Computed values

Within HISS, Hf2GaSb3 [P-4m2] is found to have a mean density of states in a window of roughly ±0.2 eV centred on EF of 0.276 states/eV per atom. the beryllium silver lead selenide BeAg2PbSe4 [I-4, #82] was studied in SCAN+rVV10, where its V/N equals 24.7 Å3/atom.